r²SCAN on HSE06 geometries predicts that an Al atom occupying a Hf lattice site complexed with a Ta atom occupying a Hf lattice site (AlHf–TaHf) in ferroelectric orthorhombic HfO₂ (charge +1, spin 1/2, about C1 symmetry, nucleus: O with 3 Hf at 2.02 to 2.22 Å, 2.68 Å from the atom with the most spin) (remark: the electron may be partly the host's own) has a nuclear quadrupole coupling constant of ¹⁷O of 1.78 MHz and a spin-up minus spin-down electron count in the atom's Voronoi cell of 0.066 electrons.
rev-vdW-DF2 gives HCN adsorbed on Si-terminated TaSi2(10-12) precovered with 7.9 Si per nm² (1.53 nm² cell) a shortest C–Si bond length between adsorbate and surface of 1.90 Å, a shortest C–Ta bond length between adsorbate and surface of 2.36 Å, a shortest N–Si bond length between adsorbate and surface of 1.77 Å, a shortest N–Ta bond length between adsorbate and surface of 2.40 Å, a r(C–H) within the adsorbate of 1.10 Å and a r(C–N) within the adsorbate of 1.33 Å.
RPBE predicts that one Cu adatom at the triangular-microfaceted B step of the Pd(111) surface (remark: the slab's magnetism may be an artefact) has an energy at the lower step edge relative to the terrace of -0.552 eV.
r2SCAN predicts that an H atom (neighbours Ga at 1.61 Å (which has 3 O), In at 2.33 Å (4 O); nearest O at 2.37 and 2.56 Å) at an O vacancy with one H 2.8 Å away (charge 0; as H on metal; the missing O was bonded to 1 In and 2 Ga; the metals nearest to the vacant site are Ga at 2.1 Å, In at 2.2 Å, Ga at 2.6 Å, In at 2.8 Å and Ga at 3.2 Å) in amorphous In-Ga oxide (In:Ga = 1:5) (remark: not checked against measurements; a learned potential made the glass; this form is never the stable one in HSE06) has an A_iso(¹H) of 28 MHz, a weakest principal hyperfine coupling to the hydrogen-1 nucleus of 25.2 MHz, a middle eigenvalue of the ¹H hyperfine matrix (ordered by magnitude) of 26.6 MHz and a largest-magnitude eigenvalue of the ¹H hyperfine matrix of 32.3 MHz.
PBEsol ΔSCF on r²SCAN+rVV10 geometries predicts that an F atom (bonded to 3 In of the surface) of reacted F2 (split into 2 × F (on In)) on adsorbate-free In₂O₃(111) in the bixbyite structure (surface coverage 0.56 nm⁻²) (remark: its lab check passed, but had no case like this; other products may be lower) has a BE(F 1s) relative to E_vac of the surface prior to adsorption (single-line experimental calibration) of 690.39 eV.
RPBE on rescaled r²SCAN geometries gives an unsupported nanowire of diameter 0.56 nm with its axis along [100], made of Mo₃Al [Pm3̄n] (modeled as a periodic Al₂Mo₆ cell of 8 atoms) a N(EF) of 0.759 states/(eV atom).
r²SCAN with HSE06 band edges gives interstitial P in PbZrO3 [Pbam] (remark: a lower state may be missing; a further charge may be stable) a maximum stable charge state of 5 e and a q_min (lowest stable charge state) of -3 e.
HISS gives interstitial O near the interface of SiO2 on the polar faces of 4H-SiC (model 3) (4.6 Å into the 4H-SiC from interface 1, the Si face, (0001), of 4H-SiC against SiO2, bonded to 1 C + 1 Si at charge 0, bonded to 3 Si at charge -2) (remark: one site in one model; a metastable level in HSE06; the same calculation in HSE06 missed its lab check) a thermodynamic transition level ε(-1/-2) relative to the 4H-SiC valence band maximum of 2.43 eV.
RPBE//r²SCAN+rVV10 gives the reaction Ga(OiPr)2* + F* → Ga vacancy + GaF(OiPr)2(g) at a top Ga atom (originally bonded to 5 F) on GaF₃(011̄2) at its fivefold site (2.01 nm² supercell) (remark: not checked against measurements; a state may be metastable) an energy cost of releasing the etch product from the surface into the gas phase of 1.00 eV.
rev-vdW-DF2 gives an ordered monolayer of C6H6O (R-OH → RO* + ½ H2, R = phenyl) on clean Ag(111) single-crystal surface (3.47 molecules/nm², 1 per cell) (remark: this kind of calculation missed its lab check; such changes were mostly too negative) a ΔWF upon coating of -0.06 eV.
RPBE on r²SCAN geometries predicts that Cr diffusing by the vacancy mechanism in RuAl [Pm3̄m] (replacing ruthenium, with a ruthenium-site vacancy as its partner) (remark: not checked against measurements; an upper bound; activation energies built on it missed their lab check) has a migration barrier in all three dimensions of 2.04 eV and a peak energy of the highest impurity–vacancy exchange step, measured from the most strongly bound impurity–vacancy pair of 1.85 eV.
HSE06 predicts that a Pd atom occupying a Si lattice site (PdSi) in beta-Si₃N₄ [P6₃/m] (charge -1, spin 3/2, about Cs symmetry, nucleus: Si with 4 N at 1.68 to 1.74 Å, 3.09 Å from the atom with the most spin) (remark: the ground state is unsure) has a spin-up minus spin-down electron count in the atom's Voronoi cell of 0.014 electrons, a l = 0 projected spin population in the atom's PAW sphere of -0.001 electrons, a p contribution to the site's PAW-sphere spin magnetisation of 0.002 electrons and a d-orbital spin population in the atom's PAW sphere of 0.008 electrons.
ωB97M-V/C-PCM//B3LYP-D4 predicts that Si-N bond breaking by 2 HF (aqueous, Si3N4 cluster model Si(NH₂)F₂-N(SiH₃)₂) (1 M pre-complexed etchant, +3 explicit H2O, associative route) (remark: this method missed its lab check) has a ΔG of the reactant complex vs. separated reactants (25 °C) of 40.3 kJ/mol, a ΔG(INT1, adduct) at 25 °C relative to separated reactants of -26.1 kJ/mol, a Gibbs free energy of TS2 (Si–F bond formation with H transfer) relative to the separated reactants at 25 °C of -19.9 kJ/mol, a G(INT2, adduct) − G(separated reactants) at 25 °C of -42.5 kJ/mol, a G(TS3, 2 H transfers) − ΣG(isolated reactants) at 25 °C of -34.9 kJ/mol and a G_rel of the 3rd intermediate (adduct, T = 25 °C, zero at isolated reactants) of -91.5 kJ/mol.
PBEsol predicts that the band of the bend of OH bonded to Si (mixed with the Si-O stretch of OH bonded to Si; motion of the slab's own bonds; 5 modes per cell) at the reacting site after the step O-H* + HfCl4 → O-HfCl3* + HCl on fully OH-passivated Si(111) (one group on each first-layer atom) (1.2 nm² surface cell) (remark: an idealized termination; the product may have lower forms) has an intensity-weighted band centre (harmonic) of 887 cm^-1.
RPBE on rescaled r²SCAN geometries predicts that Ar at a vacancy trap site in W [Im3̄m] (Ar coordinated by 14 W) (remark: not checked against measurements; the small cell strains the interstitial, raising its energy) has a vacancy trapping energy of interstitial argon neglecting zero-point energy (positive when trapping is favorable) of 8.67 eV and a vacancy trap binding energy for the argon interstitial (attraction positive, r2SCAN ZPVE included) of 8.72 eV.
rev-vdW-DF2 predicts that Rh(CH2CHCH2)3 adsorbed on Rh(111) precovered with 5.7 NH per nm² (1.57 nm² cell) (remark: this method missed its lab check on clean surfaces; an adsorbed state may be short-lived; it may split as it lands; it binds differently on the clean surface) has an E_ads − E_ads(clean surface), positive if weaker of 1.09 eV.
ωB97X-D3(BJ) gives the reactant complex of the gas-phase abstraction Ru(CH3)Cp(CO)2 + O → Ru(CH2)Cp(CO)2 + OH (S = 1) a scissile C–H bond distance of 1.10 Å, a C-H MBO (bond broken on reaction) of 0.95, an O–H separation for the bond created by the reaction of 2.26 Å and an O-H MBO (bond formed on reaction) of 0.00.
PBEsol gives Br hopping between interstitial positions in rutile GeO₂ [P4₂/mnm] (path: the lowest for long-range travel along one line, charge +1) (remark: not checked against measurements) a migration energy barrier of 0.68 eV, an activation volume for migration (positive when the barrier increases with pressure) of -0.5 Å³, a strain derivative of the migration barrier for biaxial strain in the (001) plane (tensile positive) of -29 meV/%, a lower limit over orientations of the slope of hopping barrier versus tensile strain, uniaxial loading along [100] of -18 meV/% and a maximum strain derivative of the migration barrier over orientations, uniaxial stress along [100] (tensile strain positive) of 3 meV/%.
PBEsol on HSE06 geometries predicts that a N atom occupying an O lattice site complexed with an Y-site vacancy (NO–VY) in bixbyite Y₂O₃ (charge +1, spin 1/2, on the Y site with 6 O at a mean 2.28 Å, about C1 symmetry, nucleus: Y with 6 O at 2.22 to 2.43 Å, 3.62 Å from the atom with the most spin) has a spin-up minus spin-down electron count in the atom's Voronoi cell of 0.005 electrons.
ωB97M-V/SMD//B3LYP-D4 gives the aqueous-phase hydrolysis of the Si-Ge linkage by water in the Si(GeH₃)(OH)₂-GeH₃ cluster representing SiGe (1 extra explicit H2O, pure water, direct path, no adduct) (remark: this method missed its lab check; the change with temperature is unreliable; ωB97M-V's barriers for Ge and SiGe are far above those from measured etch rates) a ΔG‡ at 80 °C (maximum rise in G from the reactants or any prior minimum) of 95.2 kJ/mol, a log10 of the pseudo-first-order Eyring rate constant per bond in s⁻¹ at 80 °C in pure water of -1.2, a ΔG‡ at 160 °C (maximum rise in G from the reactants or any prior minimum) of 106.4 kJ/mol and a log10 of the pseudo-first-order Eyring rate constant per bond in s⁻¹ at 160 °C in pure water of 0.1.
rev-vdW-DF2 gives the reaction H₂* + Br* → HBr* + H* on Mo(321) precovered with 7.2 Br per nm² (supercell area of 1.11 nm²) (remark: this method missed its lab check on clean surfaces' barriers; the barrier may be too high, as the path starts above the reactants' lowest state; the layer rearranges into a higher form than its reference, and a lower one may exist; only an estimate, as no saddle converged) an activation barrier with respect to the separately adsorbed reactants of 2.55 eV and an ETS − E(separately adsorbed products) of 1.72 eV.
r²SCAN+rVV10//rev-vdW-DF2 predicts that CHCHO(ads) → CHCO(ads) + H(ads) on the Ir(100) surface (remark: not checked against measurements) has a reaction energy for separately adsorbed reactants and products of -0.15 eV.
optB86b-vdW on r²SCAN geometries gives Nb diffusing by the vacancy mechanism in HfB₂ [P6/mmm] (replacing hafnium, with a hafnium-site vacancy as its partner) (remark: the same calculation in r2SCAN missed its lab check; may not be converged with the cell's size) a Q at fixed vacancy concentration of 6.66 eV.
r2SCAN predicts that Cd on Al's site at the Sb core of the 30° Shockley partial in AlSb [F-43m] (Burgers vector 1/6⟨112⟩, line along ⟨110⟩, glide plane (111), core structure: glide set, with its core atoms paired along the line, one defect per 17.5 Å of line) has a shortest interatomic distance to Cd at the core in charge state -1 of 2.79 Å, a Löwdin charge on Cd at the dislocation core in charge state -1 of 1.19 e, a distance of the lowest-energy site from the dislocation core centre, charge state -1 of 2.4 Å and an excess Voronoi cell volume in the defect-free core at its preferred segregation site (charge state -1) of 6.5 %.
B2GP-PLYP-D3(BJ)//ωB97X-D3(BJ) gives gaseous Mn(SiH3)(CO)4⁺ (doublet, rearranged, cation of: tetracarbonyl(silyl)manganese) a ΔEel(doublet → quartet) of 1.28 eV.
DD-r²SCAN predicts that a Be atom occupying a Ga lattice site complexed with a Ti atom occupying a Ga lattice site (BeGa–TiGa) in beta-Ga₂O₃ (most favourable atomic arrangement for each defect charge) (remark: the supercell may bias an open shell's anisotropy; not checked against measurements) has a P_min (q = -1, EF at VBM), lowest principal value of the elastic dipole tensor Pij (P > 0 for expansion) of -6.0 eV, a middle of the three eigenvalues of the elastic dipole P, charge state q = -1, Fermi level pinned at the VBM, P > 0 for expansion of -3.5 eV and a highest elastic dipole principal value for the defect with charge -1, Fermi level at the top of the valence band (expansion positive) of -3.2 eV.
HSE06 gives a Mo interstitial defect (Moᵢ) in α-GaN (at the global minimum of its migration energy profile) (remark: not checked against measurements) a relaxation volume in charge state +3 with the Fermi level at the valence band maximum of 18.9 Å³ and a ΔV_rel (q = +3, EF = EC) of 37.2 Å³.
B3LYP-D4/C-PCM with no outer waters gives [VO(C₃H₂O₄)(H₂O)₃] in aqueous solution (distorted octahedral, doublet, ligand bound by 2 carboxyl O; ligand, in any protonation state: malonate) a shortest distance from V to a coordinated carboxyl O atom of 1.946 Å, a maximum bond length d(V–O) to the ligand's carboxyl oxygen of 1.951 Å, a V–oxo bond length of 1.589 Å, a shortest V–Ow bond distance of 2.093 Å and a largest V–Ow bond distance of 2.330 Å.
r²SCAN+rVV10 on rescaled rev-vdW-DF2 geometries gives inward diffusion of oxygen at the Si-terminated (021) surface of C49 TiSi₂ (axes a < c < b, 1.2 O atoms/nm², from its most stable site on the surface to that up to 2.37 Å deep) (remark: not checked against measurements; the real surface would probably be partly covered by its own adatoms; the saddle leads to a state with a displaced host atom) an overall barrier height excluding zero-point energy of 2.67 eV.
HSE06 ΔSCF on r²SCAN+rVV10 geometries gives a V atom (in Cl2OV; bonded to O and 2 Cl, and to 3 O of the surface) of the adsorbed product of the step O-H* + VOCl3 → O-VOCl2* + HCl on hydroxylated α-Al2O3(0001), with 15.3 bridging OH per nm² (coverage 0.73 per nm²) (remark: its lab check passed, but had no case like this; its calibration, in a metal, may not carry over; the product may have lower forms; less sure, as electrons probably drifted into a level that the hole pulls down; less sure for a transition metal in a compound) a BE(V 2p3/2) relative to E_vac of the surface prior to adsorption (single-line experimental calibration) of 521.32 eV.
B3LYP-D4/C-PCM with 12 explicit outer waters gives [Sr(NO₃)(OH)(H₂O)₆] in aqueous solution (tricapped trigonal prismatic, singlet, ligand bound by 2 O; ligand, in any protonation state: nitrate) an average Sr–O(ligand) bond length of 2.697 Å, a mean Sr–O(H2O) bond length of 2.640 Å, a Sr–O(H) bond length (avg.) of 3.164 Å, a number of hydrogen bonds donated to outer-sphere water molecules of 8 and a number of hydrogen bonds accepted from outer-sphere water molecules of 6.
RPBE on r²SCAN geometries predicts that one impact of a neutral 25 eV H atom on pristine MgO(100) (incident along the normal, aimed at a point 0.1 Å from the highest Mg atom, on a line that passes 0.10 Å from Mg at the top and 0.09 Å from O 2.1 Å below the top, slab at 0 K, at the moment of the greatest force on the projectile) (remark: not checked against measurements; the pseudopotentials make the closest collision's repulsion too high; one trajectory, not a mean) has a potential energy referenced to the undisturbed surface and a distant projectile of 23.77 eV.